Computed values

interstitial Li in amorphous Ru₄₆W₂₈N₂₆, relaxed from the largest voids, mean over sites / DFT (r2SCAN) (remark: a learned potential made the glass) / Bader charge of Li at rest: 0.86 e / Bader volume of Li at rest: 2.9 Å^3 / μ(Li) at the equilibrium site: 0 Bohr magnetons / dNN of Li at its relaxed site: 2.05 angstrom